Simulation summary

When the (110) surface of ZrCu2Zn (space group Fm-3m) (4.3 Å film) is calculated with r2SCAN meta-GGA, the work function is 4.2 eV.

When the (11-20) facet of CsCaSbBr₆ (space group P312, No. 149) (7.3 Å film) is calculated with HISS, the calculated band gap is 4.2 eV.

We ran r2SCAN+D3(BJ) on TaPt₃Se₈ (space group P-3m1, No. 164) and found that its lattice constant a is 3.663 Å and its lattice constant c is 22.61 Å.

We ran PET-OMat-S (machine-learned potential) on the (010) facet of Zr₂ZnSi (space group Amm2, No. 38) (7.6 Å film) and found that its surface energy is 2.0 J/m2.

We ran HSE06 hybrid DFT on RaI4 (space group P-1) and found that its calculated band gap is 2.4 eV.

When the (110) facet of Pt₂Ni₈Ga (space group C2/m, No. 12) (10.4 Å film) is calculated with HISS, the magnetic moment is 0.7 μB/atom.

We ran DFT (PBEsol) on the (001) facet of manganese (space group Cmcm, No. 63) (13.1 Å film) (remark: doubtful) and found that its surface energy is 3.5 J/m2.

We ran PET-OMat-S (machine-learned potential) on the (110) surface of Ba2PN3 (space group Cmcm) (16.4 Å film) and found that its surface energy is 0.6 J/m2.

We ran r2SCAN meta-GGA on the (110) facet of Co₄Ni (space group I4/m, No. 87) (11.6 Å film) (remark: doubtful: it includes the strain energy of another functional's geometry) and found that its surface energy is 2.7 J/m2.

When the (11-20) facet of CuFeSb (space group R3m, No. 160) (6.1 Å film) is calculated with r2SCAN meta-GGA (remark: doubtful: the cells may differ in a second way, such as a distortion that only some of them made, so their differences needn't come from the stated change), the density of states within about 0.2 eV of the Fermi level is 0.311 states/eV per atom, the spin polarisation near the Fermi level is -22.09 % and the largest spin moment on one atom is 2.852 μB.

We ran HSE06 hybrid DFT on the (110) surface of inverse Heusler Fe2CoSi (space group F-43m) (5.9 Å film) (remark: doubtful: it includes the strain energy of another functional's geometry) and found that its surface energy is 1.6 J/m2.

When a neutral Va_{Co} center in ScCoCuSn (space group F-43m, No. 216) (32-atom cell) is calculated with DFT (PBEsol), the density of states within about 0.4 eV of the Fermi level is 0.693 states/eV per atom.

We ran rVV10 on Zr3Se2Te4 (space group P-3m1) and found that its density of states within about 0.4 eV of the Fermi level is 0.325 states/eV per atom.

We ran r2SCAN meta-GGA on CuO2Br (space group R-3m) (remark: doubtful: it includes the strain energy of another functional's geometry) and found that its formation energy is -0.3 eV/atom.

When Rb₃KSn₂I₁₂ (space group P1, No. 1) is calculated with HSE06@PBE, the calculated band gap is 1.4 eV.

When the (010) surface of Mg2TaN3 (space group C2/m) (4.6 Å film) is calculated with r2SCAN meta-GGA, the calculated band gap is 0.0 eV.